Simulation summary

According to r²SCAN, Si (001) covered by Sc3Si5, with interfacial Mo has an interface energy of 0.92 J/m².

At the r2SCAN+rVV10 level, Pnma Co2Si(100) on Cmcm Zr3AlN(010) shows a work of separation of 5.09 J/m², a shortest distance across of 2.41 Å and a contact potential of 0.12 eV.

According to r²SCAN, VH2 on β-Ga2O3(001) has an interface energy of 1.39 J/m².

According to r2SCAN+rVV10, F-43m TmNiSb(110) on I-42d AgAlSe2(101) has a work of separation of 1.54 J/m², a shortest distance across of 2.40 Å and an interface dipole of -0.81 eV.